Crystal & Space group & System & Functional & ΔH_f [eV atom⁻¹] \\
\hline
LuNi2Sb & P63/mmc, hexagonal & - & DFT-r2SCAN & -0.6 \\
Li2Lu2Pd2SiGe & R3m, rhombohedral & superlattice with 2/2 periodicity & DFT-PBEsol & -0.7 \\